{"formula": "pristine Ta(110)", "case": "surface Ta atom (bonded to H and 10 Ta; level with the adsorbate-free surface's top heavy atom) beside reacted SiH2I2 (split into SiH (on Ta), H (on Ta) and 2 × I (on Ta)), coverage 0.81 per nm²", "xc": "r2SCAN+rVV10", "remark": "other products may be lower", "d(Ta–H) [Å]": 2.00, "smallest bond length d(Ta–Ta) [Å]": 2.76, "longest Ta–Ta bond length [Å]": 3.28}